Computed values

Formula & Case & Functional & Remark & Relative energy with respect to the wurtzite phase [meV per formula unit] \\
\hline
Al$_{0.75}$Sc$_{0.25}$N:Mg,O (rock salt, Mg cation fraction 4.17%, O anion fraction 4.17%) & stress-free, one quasi-random Al34Sc12Mg2N46O2 cell & HSE06 on r2SCAN+rVV10 geometries & the same calculation in r2SCAN+rVV10 missed its lab check & 151.1 \\
zinc blende ZnO with Be on 25% of the cation sites & stress-free, one quasi-random Zn36Be12O48 cell & DFT-PBEsol & not checked against measurements & 9.5 \\